Simulation summary

Within GGA-PBEsol, a neutral Sr vacancy in O₆Sr₂TaTi (P4/mmm) (30-atom cell) is found to have a D(E) averaged from about 0.4 eV below to about 0.4 eV above E_F of 0.131 states/eV per atom.